Simulation summary

[rev-vdW-DF2] PAsO4 [Pnma]: hole mass (harmonic mean over directions) = 4.135 m_e
[GGA-PBE] type-VIII clathrate Si, P_Si center (site 2 of 4), 4.35% P substitution: lattice constant a = 10.09 Å, mean distance from the doped site to its 4 nearest neighbours = 2.351 Å, change in volume per atom = -0.881 %
[MACE-MPA-0 (machine-learned potential)] TiO2-B(100) slab, t_film = 11.5 Å: surface energy = 0.66 J/m² [experiment: TiO2 (rutile, P42/mnm): mean surface energy 2.2 J/m² (anhydrous surface)]
[revTPSS] Hf5Zr3C2N6 [No. 6]: density of states within about 0.4 eV of the Fermi level = 0.269 states/eV per atom
[PET-OMat-S (machine-learned potential)] Ti4Al3Si4Ge [No. 5]: transverse speed of sound in a polycrystal = 3.927 km/s, elastic Debye temperature = 524.8 K
[r2SCAN+rVV10] L21 NbRu2Al(110) slab, t_film = 6.5 Å: work function = 4.61 eV
[GGA-PBEsol] α-Ge3N4: calculated widest gap near the Fermi level = 2.235 eV, calculated gap between filled and empty levels = 2.235 eV
[WC] VNbO4 [No. 109]: net magnetic moment = 0.33 μB per atom